First-principles data

- NaMgSO4F (C2/c): r²SCAN median energy of optical transitions 14.13 eV
- Cu₃TiS₄ (#215), neutral Cu self-interstitial (Cuᵢ), 32-atom host supercell, chemical potentials taken from the elemental phases: PET-OMat-S (machine-learned potential) formation enthalpy -0.3 eV
- Al₃GaCo₃ (#166): AM05 density of states within about 0.4 eV of the Fermi energy 0.553 states/eV per atom, spin polarization ratio near the Fermi energy 4.37 %, highest spin magnetic moment among all atomic sites 0.244 Bohr magnetons
- AlCl₃ (aluminium chloride) (#148), neutral Cl vacancy (V_Cl), in the aluminum-rich limit, using a cell of 32 atoms: LDA (remark: doubtful: it includes the strain energy of another functional's geometry) formation enthalpy 2.0 eV
- Ra₂TeH₂ (#139): PBEsol second-order elastic constant C13 20.88 GPa, second-order elastic constant C33 41.64 GPa, second-order elastic constant C44 16.94 GPa, ν_VRH 0.274, longitudinal sound velocity vl (polycrystalline) 2.788 km/s, transverse elastic wave velocity in the polycrystal 1.555 km/s
- Ga₃Rh₄Cr (#166), neutral antisite Ga on the Rh sublattice (Ga_Rh) (8-fold site), supercell of 32 atoms: PBEsol density of states within about 0.4 eV of the Fermi energy 0.590 states/eV per atom, spin polarization ratio near the Fermi energy 39.57 %, net spin magnetisation per cell 12.92 Bohr magnetons, highest spin magnetic moment among all atomic sites 2.787 Bohr magnetons
- Sn₄Cu₃MgCa₂ (#21), Cu-site Ni (Ni_Cu) (8-fold site), site fraction 1/9: optB88-vdW density of states within about 0.4 eV of the Fermi energy 0.383 states/eV per atom
- orthorhombic cesium permanganate(0 0 1) surface (#62), 11.9 Å thick film: r2SCAN+rVV10 E_vac − E_VBM 7.5 eV
- Nb₂C (diniobium carbide) (#164), Nb-site Al (Al_Nb), site fraction 1/18: r2SCAN+D3(BJ)-ATM substitution energy 1.3 eV
- Ge₂N₂O (#8): LDA calculated largest eigenvalue gap in the neighborhood of the Fermi level 2.989 eV, calculated ε(lowest unoccupied) − ε(highest occupied) 2.989 eV
- AgCuSc₂Ba₂Se₆ (#6): LAK (remark: doubtful: it includes the strain energy of another functional's geometry) formation enthalpy -1.6 eV per atom
- WPd12Sn3 (P4/mmm), neutral Pd vacancy (site 3 of 5), 32-atom cell: PBEsol density of states within about 0.4 eV of the Fermi energy 0.518 states/eV per atom